DFT results

- RuTa₂N₃ (space group P6̄): DFT (r2SCAN) DOS near EF (about ±0.2 eV) 0.626 states/eV per atom